Calculated properties

Compound & Space group & Functional & Magnetization M [μB per atom] \\
\hline
Pa₂Sc₂ZrPt₅ & Cmcm & r²SCAN & 0.0 \\